First-principles data

| crystal | space group | theory | energy of formation [eV per atom] |
|---|---|---|---|
| Ba2BO3Br | P321 | DFT-PBEsol | -2.7 |